Simulation summary

HfTi2Se6 [No. 12], (001) biaxial strain, ε = -2.4% / r²SCAN / computed electronic band gap 0.00 eV
Rh5Cu4 [No. 139] / N12 / computed electronic band gap 0.00 eV
IrPtAg2Al4 [No. 99], uniaxially strained by +3% along [100], zero transverse strain / HSE06 / computed electronic band gap 0.00 eV
copper germanium telluride [No. 43] / GGA-PBEsol / computed electronic band gap 0.00 eV